Calculations on Ru₄Al [I4/m] with r2SCAN yield an atomic volume of 13.7 Å³/atom.

With vdW-DF-cx, we obtain for BaPtZnIn [R3m] a D(E) averaged from about 0.2 eV below to about 0.2 eV above E_F of 0.501 states/eV per atom and a mean carrier speed at the Fermi energy of 4.709 10⁵ m/s.

With SCAN+rVV10, we obtain for Hf4PtS10 [C2/m] (remark: doubtful) a CBM effective mass of 0.92 m₀.

With rVV10, we obtain for InGaSTe [P-3m1] a compression modulus of 28 GPa.

Calculations on the (11-20) surface of 15R-ZnS [R3m] (3.8 Å film) with PET-MAD-S 1.6 (machine-learned potential) yield a surface energy per unit area of 0.44 J m⁻².

Calculations on the (110) surface of Fe5Pt4Pd [P2/m] (9.2 Å film) with HSE12s yield a work function of 4.46 eV.

With r2SCAN, we obtain for Ba₄Bi₂S [C2/m] a CBM effective mass of 0.40 m₀.

Calculations on the (112̄0) surface of RhCoCu₂Al₆ [P3m1] (d_slab = 8.1 Å) with vdW-DF (remark: doubtful) yield a D(E) averaged from about 0.2 eV below to about 0.2 eV above E_F of 0.460 states/eV per atom.

With revTPSS, we obtain for S replacing O in Li₈TaO₆ [R3̄] (16.7% S substitution) a D(E) averaged from about 0.4 eV below to about 0.4 eV above E_F of 0.282 states/eV per atom.

With PBEsol, we obtain for a slab cut parallel to the (110) plane of MnFeAl₂ (ca. 8 Å thick) a theoretical band gap of 0.00 eV.

Calculations on a neutral vacancy on the Zr sublattice (next to 5 Se and 1 Te) in a sheet of Zr₂Se₃Te (24-atom supercell, elemental reference states) with HSE06 (remark: doubtful: it includes the strain energy of another functional's geometry) yield a ΔE_f of 6.02 eV.

Calculations on the (100) surface of Sc₅Bi₄Se [I4/mmm] (d_slab = 8.3 Å) with HISS yield a D(E) averaged from about 0.2 eV below to about 0.2 eV above E_F of 0.317 states/eV per atom.

With r2SCAN, we obtain for Sn replacing In in La₃In₄Ge [I4/mcm] (1 out of 16) a substitution energy E_sub of -0.44 eV.

Calculations on the (10-10) surface of Zr2Ge [P-62m] (19.2 Å film) with HSE06 yield a theoretical band gap of 0.00 eV.

Calculations on a slab cut parallel to the (010) plane of InSn₅ (thickness ≈ 14 Å, indexed as {110} in the underlying tetragonal cell, Pb substituted for the outermost Sn) with PBEsol yield a work function of 3.69 eV.

With MACE-MPA-0 (machine-learned potential), we obtain for TiNiCuAl [Imm2] a VRH shear modulus G of 59.52 GPa, a modulus of elasticity (Hill average) of 157.7 GPa, a single-crystal elastic constant C11 of 187.8 GPa, a single-crystal elastic constant C12 of 131.4 GPa, a single-crystal elastic constant C44 of 97.61 GPa and a ν_H of 0.325.

With PBEsol, we obtain for Cu2HgSiS2Te2 [Fmm2] a formation enthalpy of -0.22 eV per atom.

With r2SCAN, we obtain for Sb replacing Te (site 6 of 6) in Cd₅Zn₂STe₆ [P1] (1 out of 12) a theoretical widest band gap in the vicinity of the Fermi level of 1.078 eV and a theoretical E_LUMO − E_HOMO of 0.000 eV.

With LDA, we obtain for Nb replacing Mg in wurtzite-derived Mg₂PN₃ (1 out of 12) (remark: doubtful: it includes the strain energy of another functional's geometry) a substitution energy E_sub of 4.31 eV.

Calculations on Ba₂CoB₂O₆ [C2/m] with r2SCAN (remark: not the ground state) yield a net magnetization of 0.27 μB per atom.

Calculations on the (110) surface of Zr₂CrZn [P4/mmm] (d_slab = 11.5 Å) with BEEF-vdW yield a theoretical band gap of 0.00 eV.

Calculations on Ni₂ZrGe₂ [P4/nmm] with rMS-RPBEl yield a D(E) averaged from about 0.4 eV below to about 0.4 eV above E_F of 0.522 states/eV per atom.

With HSE06, we obtain for the (100) surface of NiAu₅ [C2/m] (d_slab = 13.1 Å) a theoretical band gap of 0.00 eV.

With HSE12s, we obtain for the (001) surface of rocksalt PbPo (d_slab = 6.6 Å) a theoretical band gap of 1.20 eV.

Calculations on Cl substituting for I in RbAgI2 [I-4m2] (1 in 18) with DD-RSH-CAM yield a theoretical widest band gap in the vicinity of the Fermi level of 4.505 eV and a theoretical E_LUMO − E_HOMO of 4.505 eV.

Calculations on a neutral vacancy on the Ag sublattice in NbAu₄Ag [P4/mmm] (24-atom supercell, elemental reference states) with mBEEF (remark: doubtful: it includes the strain energy of another functional's geometry) yield a ΔE_f of 0.68 eV.

With PBEsol, we obtain for the (110) surface of V3SiC [Cmcm] (8.6 Å film) a D(E) averaged from about 0.2 eV below to about 0.2 eV above E_F of 0.776 states/eV per atom.

Calculations on Ga₆N₃P₂As [Pm] with r2SCAN yield a cell length a of 6.156 Å, a b of 3.546 Å and a unit-cell edge length c of 8.601 Å.

Calculations on La₄Ni₃Sb₈ [P4̄m2] with r2SCAN yield a cell length a of 4.420 Å and a unit-cell edge length c of 20.04 Å.

With N12, we obtain for Ta₂NbW₂Mo [I4mm] a D(E) averaged from about 0.4 eV below to about 0.4 eV above E_F of 0.758 states/eV per atom and a mixing enthalpy with respect to P4/mmm Ta₃W₂Mo and P4/mmm Nb₃W₂Mo of -0.176 meV/atom.

With AM05, we obtain for Ge replacing Te in AgAlTe₂ [I4̄2d] (1 out of 16) (remark: doubtful: it includes the strain energy of another functional's geometry) a substitution energy E_sub of 1.99 eV.

Calculations on AlGa₃O₄ [C2] with r2SCAN yield a compression modulus of 108 GPa.